DFT results

compound	symmetry	system	functional	remark	result
Ti3NbFe	C2/m	-	MACE-MPA-0 (machine-learned potential)	-	enthalpy of formation -0.1 eV per atom
ZrCuAl	Imma	uniaxial [010] strain of +1.5%	r²SCAN	-	near-Fermi-level density of states (DOS, window half-width ≈ 0.2 eV) 1.093 states/eV per atom; elastic strain energy 2.325 meV atom⁻¹; longitudinal stress in uniaxial tension (+) or compression (−) 3.114 GPa
Bi2Se	P-3m1	-	HSE06+D3(BJ)	-	computed electronic band gap 0.0 eV
SrCa2YTe4	P2/m	-	HSE	-	enthalpy of formation -1.8 eV per atom
B2 TiRu	Pm-3m	+6.75% shear strain between [110] and [001]	SCAN	-	near-Fermi-level density of states (DOS, window half-width ≈ 0.2 eV) 0.211 states/eV per atom; average band velocity magnitude at E_F 7.492 10⁵ m/s; elastic strain energy 20.93 meV atom⁻¹; σ_shear 6.931 GPa
LiAgCrO4	I-4	-	r²SCAN	-	electron effective mass 1.86 m_e
RuPt3GeSi3	R3	-	MACE-MPA-0 (machine-learned potential)	-	lowest optical-branch frequency at the BZ center (negative for an imaginary mode) 56.11 1/cm
Mn2Ti2CSi2	I4/mmm	-	HSE	doubtful	stiffness matrix element C44 51.30 GPa; ν_VRH 0.234; longitudinal sound velocity v_l (polycrystalline) 7.100 km/s; polycrystalline transverse sound velocity 4.182 km/s; elastic Debye temperature θ_D 572.7 K
Ba2SrTi3O9	Cm	-	GGA-PBEsol	-	volume 12 Å³ per atom
HgZn2Cd2STe4	P1	67% unlike-species pairs, P1 ordering	r²SCAN	-	volume 30 Å³ per atom
HfPt2SSe5	P3m1	-	rev-vdW-DF2	-	volume 22 Å³ per atom
Nb3GeO6	P6322	lattice fixed to that of Nb3SnO6	r²SCAN	-	⟨d_NN⟩ 2.146 angstrom; mean bond length between the Ge site and its 6 nearest neighbours 2.493 angstrom
In4N2AsSb	P-4m2	-	GGA-PBEsol	-	enthalpy of formation 0.2 eV per atom
SnW3Se5Te3	P3m1	on the lattice of VW3Se5Te3	TM	-	near-Fermi-level density of states (DOS, window half-width ≈ 0.4 eV) 0.510 states/eV per atom
Ag7Cu	Pmmm	-	EAM (force field)	-	elastic Debye temperature θ_D 230.8 K
HfZr3S8	C2/m	strained +1.8% in shear between [010] and [100]	HSE06@PBE	-	computed electronic band gap 1.9 eV
TiAgAl	P63/mmc	-	SG4	-	near-Fermi-level density of states (DOS, window half-width ≈ 0.2 eV) 0.939 states/eV per atom; G_H 60.61 GPa; Hill-averaged Young's modulus 156.0 GPa; stiffness matrix element C11 229.3 GPa; stiffness matrix element C12 89.57 GPa; stiffness matrix element C13 73.36 GPa
Nb3Ru5Ni4	Pmmm	-	r²SCAN+rVV10	-	enthalpy of formation -0.2 eV per atom
Mn2Sn	P-62m	lattice fixed to that of Mn2Ge	r²SCAN	-	near-Fermi-level density of states (DOS, window half-width ≈ 0.2 eV) 0.373 states/eV per atom; spin polarisation in the vicinity of the Fermi level -27.41 %; highest spin magnetic moment among all atomic sites 3.072 μ_B
Hf2Pt2GaBi	Pmm2	-	GGA-PBEsol	-	total energy with respect to the I-42d-ordered phase 28.40 meV atom⁻¹
MnFe5PtNi	Amm2	-	WC	-	near-Fermi-level density of states (DOS, window half-width ≈ 0.2 eV) 1.046 states/eV per atom; spin polarisation in the vicinity of the Fermi level -25.69 %; highest spin magnetic moment among all atomic sites 2.967 μ_B
CuPd3Au2Sn8	Pm	-	PET-OMat-S (machine-learned potential)	without LO-TO splitting	top zone-centre optical mode 174 1/cm
AgCu8	R-3	-	EAM (force field)	-	bulk modulus 115 GPa
BaSrZrTaO6	P42/mmc	-	r²SCAN+D3(BJ)-ATM	-	near-Fermi-level density of states (DOS, window half-width ≈ 0.4 eV) 0.194 states/eV per atom; total energy with respect to the F-43m-ordered phase -2.487 meV atom⁻¹